According to DFT-r2SCAN, CaYGe2 (space group Amm2, No. 38) (at the lattice parameters of CaYSi2) has a calculated electronic band gap of 0.0 eV.